## KNaSr3Ir8Si8 (I4mm)
r²SCAN+rVV10 results
⟨γ⟩_Wulff: 0.57 J/m²
surface area fraction of the dominant form on the equilibrium crystal shape: 77 %
degree of flatness of the equilibrium particle shape: 6.54
elongation of the Wulff polyhedron: 1
Wulff shape sphericity Ψ: 0.55
formation energy at a particle size of 5 nm: -0.662 eV/atom